At the LAK on r²SCAN geometries level, a Zn atom (bonded to 4 O; 2.50 Å from the defect) at interstitial H (charge -1; as H on metal; nearest metals Zn at 1.7 Å, In at 1.7 Å, Zn at 2.5 Å, In at 3.1 Å and In at 3.3 Å) in amorphous In-Ga-Zn oxide (In:Ga:Zn = 5:1:3) (remark: such values missed their lab check; a learned potential made the glass; usually not the lowest form at this charge) shows a C_Q(⁶⁷Zn) of 14.2 MHz. According to r²SCAN ΔSCF, the Al_Si–S_O pair in alpha-quartz SiO2 in P3_221 (charge +1, atom: S with 1 O at 1.79 Å and 1 Si at 2.18 Å, part of the defect) (remark: such values missed their lab check, which had only other elements) has a S 2p core-level shift with respect to S_O in the 0 charge state of 2.75 eV, an initial-state contribution to the S 2p core-level shift relative to substitutional S on the O site in charge state 0 of 2.85 eV and a final-state contribution to the S 2p core-level shift relative to S on the O site in charge state 0 of -0.10 eV. According to DFT (r2SCAN), H trapped at a vacancy of Ti in TiB2 in P6/mmm (remark: not checked against measurements) has a log10 of the vacancy concentration per host atom required to trap 50% of the H at 100 °C of -17.4, a log10 of the vacancy concentration per host atom required to trap 50% of the H at 400 °C of -10.1 and a log10 of the vacancy concentration per host atom required to trap 50% of the H at 800 °C of -6.8. According to scalar-relativistic Hartree-Fock, a neutral Ar atom interacting with a neutral Pd atom in vacuum (lowest electronic state found, relative to the separate atoms) (remark: not checked against measurements) has an energy relative to the separated atoms at R = 1.2 Å of 50.44 eV, an energy relative to the separated atoms at R = 1.3 Å of 33.78 eV, an energy relative to the separated atoms at R = 1.4 Å of 22.61 eV, an energy relative to the separated atoms at R = 1.5 Å of 15.08 eV, an energy relative to the separated atoms at R = 1.6 Å of 10.01 eV and an energy relative to the separated atoms at R = 1.8 Å of 4.426 eV. At the r²SCAN+rVV10 level, 3-hexyne adsorbed on bare Ru(0001) (coverage 0.99 per nm², intact) shows a minimum C-Ru distance between adsorbate C and surface Ru of 2.10 Å, a minimum H-Ru distance between adsorbate H and surface Ru of 2.07 Å, a largest C-C bond length change upon adsorption of 0.218 Å and a largest change in C–H bond distance upon adsorption of 0.037 Å. According to hybrid DFT (HSE06), the point defect Si_Pb in tetragonal PbTiO3 (with the pure elements as reservoirs) (remark: not checked against measurements) has a formation energy with the Fermi level at midgap of -1.86 eV, a preferred defect charge q with the electron chemical potential at mid-gap of 2 e and a defect formation energy ΔH_D,q (q = +2, E_F = E_V) of -5.01 eV. At the r²SCAN-D4//ωB97X-D3(BJ) level, the gas-phase dissociative ionization e⁻ + InMe(NEtMe) → In(NEtMe)⁺ + CH3 + 2 e⁻ (remark: not checked against measurements) shows a 0 K thermochemical limit for the reaction of 7.46 eV. According to ωB97M-V//ωB97X-D3(BJ), gaseous AlCl2(hfac) (name: dichloro(hexafluoroacetylacetonato)aluminium) has a C(2p) character of the attached electron's orbital at the anion's equilibrium geometry of 65 %, an O(2p) character of the attached electron's orbital at the anion's equilibrium geometry of 25 %, a F(2p) character of the attached electron's orbital at the anion's equilibrium geometry of 5 %, a proportion of the added electron's orbital lying outside the occupied shells of the free atoms at the optimized anion geometry of 4 % and an rms radius of the added electron's orbital at the anion equilibrium geometry of 1.9 Å.